{"compound": "SrMgIn3", "space_group": "I-4m2", "system": "(100) surface, 4.7 Å film", "method": "HSE06", "remark": "doubtful: it includes the strain energy of another functional's geometry", "γ_surf [J m⁻²]": 0.68}
{"compound": "NiZrP₂", "space_group": "P4/nmm", "system": "antimony-for-phosphorus substitution (Sb_P) (8-fold site), 1 in every 16 substituted", "method": "r2SCAN", "substitution energy E_sub [eV]": 1.57}
{"compound": "Ru₃PtNi₂", "space_group": "Pmma", "method": "r2SCAN", "E_f [eV/atom]": 0.18}
{"compound": "monoclinic aluminum niobate", "method": "r2SCAN", "E_f [eV/atom]": -3.15}
{"compound": "ordered HfAs₀.₅P₀.₅", "space_group": "R3m", "system": "neutral carbon interstitial (Cᵢ), 52-site supercell", "method": "PBEsol", "average DOS within approximately ±0.4 eV of the Fermi level [states/eV per atom]": 0.217}
{"compound": "Ta₃WMo₂", "system": "(100) film, slab thickness of about 9 Å, surface indexed in the ordered cell", "method": "PBEsol", "average DOS within approximately ±0.2 eV of the Fermi level [states/eV per atom]": 0.881}
{"compound": "Au4Cu", "space_group": "I4/mmm", "method": "LDA", "remark": "doubtful: it includes the strain energy of another functional's geometry", "E_f [eV/atom]": -0.01}
{"compound": "epsilon-dititanium nitride", "space_group": "P4₂/mnm", "system": "neutral nitrogen vacancy (V_N), 24-atom supercell, Ti-rich conditions", "method": "r2SCAN", "formation energy [eV]": 0.18}